Task: estimate the DFT (PBEsol) result for monoclinic ordered In₀.₆₂₅Ga₀.₃₇₅S in C2.
Answer: calculated density 4.695 g/cc, mean nearest-neighbor separation 2.519 Å, a 10.67 Å, unit cell dimension b 6.407 Å, unit-cell parameter c 10.76 Å and conventional-cell β 90.18 degrees

Q: What does DFT (PBEsol) give for tetragonal BaMnPAs in I4/mmm?
A: The calculated density is 5.587 g/cc, the mean nearest-neighbor separation is 2.686 Å, the a is 3.920 Å, the unit-cell parameter c is 23.07 Å and the average distance from the As site to its 4 nearest neighbors is 2.772 Å.

Experiment gives Co2Al5 (P63/mmc) a density of 4.329 g/cm³ (X-ray) and a = 7.672, c = 7.609 Å (Co2Al5 type, hP28).
Task: estimate the DFT (PBE) result for Co2Al5 in P63/mmc.
Answer: calculated density 4.339 g/cc, mean nearest-neighbor separation 2.384 Å, a 7.674 Å, unit-cell parameter c 7.587 Å and average distance from the Co site to its first coordination shell 2.593 Å

Task: estimate the DFT (PBE) result for tetragonal Hg₅S₂SeTe₂ in I4mm.
Answer: calculated density 9.143 g/cc, mean nearest-neighbor separation 2.799 Å, a 4.172 Å, unit-cell parameter c 29.25 Å and average distance from the Hg site to its first coordination shell 2.927 Å

Q: What does DFT (PBE) give for CaCuOSe in Pmmm?
A: The calculated density is 4.329 g/cc, the mean nearest-neighbor separation is 2.309 Å, the a is 3.951 Å, the unit cell dimension b is 4.022 Å, the unit-cell parameter c is 4.793 Å and the average distance from the Se site to its 2 nearest neighbors is 2.397 Å.

Q: What does DFT-LDA give for ScCd3C in Pm-3m?
A: The calculated density is 7.029 g/cc, the mean nearest-neighbor separation is 2.454 Å, the a is 4.533 Å and the average distance from the Cd site to its 2 nearest neighbors is 2.266 Å.

Q: What does DFT (PBEsol) give for cubic CuHf in Pm3̄m?
A: The calculated density is 12.31 g/cc, the mean nearest-neighbor separation is 2.768 Å, the a is 3.196 Å and the average distance from the Hf site to its 8 nearest neighbors is 2.768 Å.

Task: estimate the DFT (PBEsol) result for Zn2Pb2As3P in R3m.
Answer: calculated density 6.536 g/cc, mean nearest-neighbor separation 2.506 Å, a 4.148 Å, unit-cell parameter c 40.97 Å and average distance from the Zn site to its 4 nearest neighbors 2.452 Å

Task: estimate the DFT (PBEsol) result for SrPbHf2Se6 in Amm2.
Answer: calculated density 7.090 g/cc, mean nearest-neighbor separation 2.703 Å, a 5.286 Å, unit cell dimension b 9.995 Å, unit-cell parameter c 9.980 Å and average distance from the Se site to its 2 nearest neighbors 2.628 Å

Q: What does DFT (r2SCAN) give for hexagonal TiWN₂ in P6̄m2?
A: The calculated density is 10.79 g/cc, the mean nearest-neighbor separation is 2.145 Å, the a is 2.878 Å, the unit-cell parameter c is 16.72 Å and the average distance from the Ti site to its 6 nearest neighbors is 2.165 Å.

Q: What does DFT (PBEsol) give for tetragonal ordered Sn₀.₅Ge₀.₅P in I4̄2d?
A: The calculated density is 4.878 g/cc, the mean nearest-neighbor separation is 2.446 Å, the a is 6.612 Å, the unit-cell parameter c is 7.890 Å and the average distance from the P site to its 2 nearest neighbors is 2.344 Å.

Q: What does PBE+D3(BJ) give for Pb2ZrGeO6 in Amm2 (Amm2 order with 50% unlike pairs)?
A: The calculated density is 8.146 g/cc, the mean nearest-neighbor separation is 2.012 Å, the a is 3.989 Å, the unit cell dimension b is 7.676 Å and the unit-cell parameter c is 8.978 Å.